{"formula": "TaN", "sg": "P-62m, #189", "case": "vanadium hopping between interstitial positions", "xc": "DFT-r2SCAN", "remark": "not checked against measurements; may not be converged with the cell's size", "formation energy of the highest transition state for V migration, referenced to bulk V [eV]": 9.10}
{"formula": "WSi2", "sg": "I4/mmm, #139", "case": "rhodium hopping between interstitial positions", "xc": "PBEsol on r²SCAN geometries", "remark": "not checked against measurements; may not be converged with the cell's size", "formation energy of the highest transition state for Rh migration, referenced to bulk Rh [eV]": 7.32}
{"formula": "Hf", "sg": "P6_3/mmc, #194", "case": "silicon hopping between interstitial positions", "xc": "DFT-r2SCAN", "remark": "not checked against measurements", "formation energy of the highest transition state for Si migration, referenced to bulk Si [eV]": 1.81}
{"formula": "ZrB2", "sg": "P6/mmm, #191", "case": "germanium hopping between interstitial positions", "xc": "RPBE on r²SCAN geometries", "remark": "not checked against measurements; may not be converged with the cell's size", "formation energy of the highest transition state for Ge migration, referenced to bulk Ge [eV]": 13.07}
{"formula": "HfB2", "sg": "P6/mmm, #191", "case": "tantalum hopping between interstitial positions", "xc": "PBEsol on r²SCAN geometries", "remark": "not checked against measurements; may not be converged with the cell's size; a lower path may be missing", "formation energy of the highest transition state for Ta migration, referenced to bulk Ta [eV]": 16.26}
{"formula": "TiB2", "sg": "P6/mmm, #191", "case": "gallium hopping between interstitial positions", "xc": "PBEsol on r²SCAN geometries", "remark": "not checked against measurements; may not be converged with the cell's size", "formation energy of the highest transition state for Ga migration, referenced to bulk Ga [eV]": 11.99}
{"formula": "Ta", "sg": "P4_2/mnm, #136", "case": "lithium hopping between interstitial positions", "xc": "optB86b-vdW on r²SCAN geometries", "remark": "not checked against measurements", "formation energy of the highest transition state for Li migration, referenced to bulk Li [eV]": 3.73}
{"formula": "W", "sg": "Pm-3n", "case": "Zn migration by the interstitial mechanism", "xc": "optB86b-vdW on r²SCAN geometries", "remark": "not checked against measurements", "formation energy of the highest transition state for Zn migration, referenced to bulk Zn [eV]": 6.88}
{"formula": "MoSi2", "sg": "I4/mmm, #139", "case": "cobalt hopping between interstitial positions", "xc": "optB86b-vdW on r²SCAN geometries", "remark": "not checked against measurements; may not be converged with the cell's size", "formation energy of the highest transition state for Co migration, referenced to bulk Co [eV]": 5.22}